Simulation summary

- Cs5K3S2Se2 (space group Cm), +2.4% uniaxial strain along [100], other dimensions held: DFT (r2SCAN) E_strained − E_unstrained 1.588 meV/atom, applied uniaxial stress (σ > 0 for tension) 0.472 GPa
- InRbO2 (space group R-3m, #166), +3% strain along the [0001] axis, no transverse cell relaxation: DFT-PBEsol E_strained − E_unstrained 6.473 meV/atom, applied uniaxial stress (σ > 0 for tension) 4.816 GPa
- Ba4SeTe3 (space group Pmmm, #47), -0.8% equibiaxial strain in (001): DFT (r2SCAN) E_strained − E_unstrained 1.088 meV/atom, mean in-plane normal stress in the tension-positive convention -0.515 GPa
- PbVO2 (space group R-3m, #166), +3% strain along the [1-100] axis, no transverse cell relaxation: DFT (r2SCAN) (remark: doubtful) E_strained − E_unstrained -10.67 meV/atom
- ZnRu2Y2 (space group Immm, #71), applied [010]–[100] shear of +2.4%: PET-MAD-S 1.6 (machine-learned potential) E_strained − E_unstrained 1.567 meV/atom, shear stress 1.051 GPa
- hafnon (HfSiO4), +1% equibiaxial strain in (001): DFT-PBEsol E_strained − E_unstrained 2.623 meV/atom, mean in-plane normal stress in the tension-positive convention 3.822 GPa
- ZnMgO2 (space group P-4m2, #115), -4.5% equibiaxial strain in (001): PET-OMat-S (machine-learned potential) E_strained − E_unstrained 20.31 meV/atom, mean in-plane normal stress in the tension-positive convention -6.162 GPa
- GaIn3Mg2O8 (space group R-3m, #166), -3.6% biaxial (11-20) strain at constant perpendicular cell length: MACE-MPA-0 (machine-learned potential) E_strained − E_unstrained 35.08 meV/atom, mean in-plane normal stress in the tension-positive convention -13.63 GPa
- Ta3WCo2 (space group Fmm2), +1.5% biaxial strain in the (001) plane, other dimensions held: EAM (force field) E_strained − E_unstrained 9.029 meV/atom, mean in-plane normal stress in the tension-positive convention 6.169 GPa
- cubic perovskite SrFeO3 (space group Pm-3m), +3% biaxial strain in the (110) plane: SevenNet-0 (machine-learned potential) E_strained − E_unstrained 12.18 meV/atom, mean in-plane normal stress in the tension-positive convention 5.308 GPa
- Sn6Si3Ge (space group R3m, #160), -1% [11-20] uniaxial strain: DFT (r2SCAN) E_strained − E_unstrained 0.641 meV/atom, applied uniaxial stress (σ > 0 for tension) -0.815 GPa
- Ge5Si3 (space group Cm), +2% biaxial strain in the (010) plane, other dimensions held: PET-OMat-S (machine-learned potential) E_strained − E_unstrained 9.310 meV/atom, mean in-plane normal stress in the tension-positive convention 3.158 GPa